First-principles data

Compound	Case	Method	Remark	¹⁷O C_Q [MHz]
a-InGaZnO4 (low density, 5.24 g/cc)	O atom (bonded to 1 In, 1 Ga and 1 Zn; 3.86 Å from the defect) at interstitial H (charge -1; as a hydroxyl; nearest metals Ga at 2.5 Å, In at 2.6 Å, In at 2.8 Å, In at 2.8 Å and In at 3.1 Å)	LAK on r2SCAN geometries	such values missed their lab check; a learned potential made the glass; metals trap two of the electrons, and in HSE06 such forms are almost never as stable as charge +1; the sign means little, as η is near 1	-4.50